Simulation summary

When intermetallic ZrCu3 (No. 194) is calculated with PBEsol, the density of states within about 0.2 eV of the Fermi level is 0.738 states/eV per atom.
When intermetallic LaPtCu4 (No. 216) is calculated with HSE06, the lowest optical phonon at the zone centre (negative if imaginary) is 62.23 cm⁻¹.
When CaCuTeF (No. 129) is calculated with PBEsol+SOC, the elastic constant C13 is 48.47 GPa, the elastic constant C33 is 79.45 GPa, the elastic constant C44 is 8.00 GPa, the Poisson's ratio (Hill average) is 0.382, the longitudinal speed of sound in a polycrystal is 3.888 km/s and the transverse speed of sound in a polycrystal is 1.701 km/s.
We ran PET-OMat-S (machine-learned potential) on Na2MnGeS4 (I-4) and found that its formation energy is -0.80 eV per atom.
We ran HSE03 on intermetallic LaGa (No. 11) and found that its calculated band gap is 0.00 eV.
We ran AM05+U on Zn2GeO4 (No. 121) and found that its lowest optical phonon at the zone centre (negative if imaginary) is 152.3 cm⁻¹.
When Si2CGe (No. 156) ((0001) in-plane biaxial strain of +2.4%) is calculated with PBEsol, the resistivity times mean free path, ρλ (in the basal plane) is 19.73 10⁻¹⁶ Ω m², the resistivity times mean free path, ρλ (along c) is 66.50 10⁻¹⁶ Ω m², the energy relative to the unstrained cell is 9.938 meV/atom and the mean in-plane stress, positive in tension is 4.566 GPa.
We ran r2SCAN on ZrTi4VN6 (P3m1) and found that its volume is 9.8 Å³ per atom.